DFT results

[DFT (LDA)] C2Cl4N3P [No. 63], -2% uniaxial strain parallel to [001] (remark: doubtful): electron effective mass = 5.34 electron masses